Calculated properties

According to LDA, CoCu2In [P4/mmm] (remark: doubtful: the average over energy may be far from the value at the Fermi level itself, and can even change the other way) has a density of states N(E) averaged over approximately E_F ± 0.2 eV of 0.400 states/eV per atom.
According to r²SCAN, AlAu₅Hf [P4/mmm] has a phonon-limited in-plane resistivity ρ_ab at 300 K of 29.29 micro-ohm cm, a c-axis electron-phonon resistivity at 300 K of 27.50 micro-ohm cm, an EPC constant λ of 0.668 and an electron mean free path at 300 K of 4.522 nm.
According to HSE06, strontium gallate [Fd3̄m] has a calculated band gap E_g of 3.8 eV. Experiment gives SrGa2O4 (phase not stated) an optical gap of 4.7 eV (optical absorption).
At the SevenNet-l3i5 (machine-learned potential) level, NbY₃O₇ [Cmcm] shows a bulk elastic modulus of 138 GPa.
At the rSCAN level, Al7N3Sb4 [R3] (on the lattice of Ga7N3Sb4) shows a calculated minimum direct energy gap of 1.231 eV.
According to rSCAN, CsAgPo [P4/nmm] has a cell volume per atom of 39 A^3/atom.
According to PET-OMAD-S (machine-learned potential), Bi₂Sc₆PS₃ [C2/m] has a cell volume per atom of 20 A^3/atom.
According to PBEsol, Cd4SnSe5 [I4/mmm] has a formation energy of -0.5 eV/atom.
According to r2SCAN+rVV10, PbW₆Ge₂P₃ [Cmm2] has a formation energy of 0.1 eV/atom.
At the r²SCAN level, MgPd2In [Fm-3m] (on the lattice of TiPd2In) (remark: without LO-TO splitting) shows a highest optical phonon frequency at Γ of 252 cm^-1.
At the LDA level, ZnMoBa₂N [P4/mmm] (remark: doubtful; without LO-TO splitting) shows a highest optical phonon frequency at Γ of 566 cm^-1.
According to rSCAN, D022 tantalum trialuminide [I4/mmm] (-1% biaxial strain in the (100) plane) has a density of states N(E) averaged over approximately E_F ± 0.2 eV of 0.145 states/eV per atom.